Calculated properties

a-InGaZnO4 model prepared by cooling at 270 K/ps, O atom (bonded to 2 In, 1 Ga and 1 Zn; 3.50 Å from the defect) at interstitial H (charge -1; as a hydroxyl; nearest metals Zn at 2.2 Å, Zn at 2.3 Å, In at 2.5 Å, In at 2.6 Å and In at 2.7 Å) | r2SCAN meta-GGA (remark: not checked against measurements; a learned potential made the glass; metals trap two of the electrons, and in HSE06 such forms are almost never as stable as charge +1; includes a lasting rearrangement of the glass; without the cell's charged background, about 0.2 eV higher per unit of positive charge; with the core hole its sign may differ) | initial-state O 1s binding-energy shift (relative to its element's mean in the defect-free film) 0.05 eV | initial-state O 1s binding-energy shift (relative to the same atom without the defect) 0.16 eV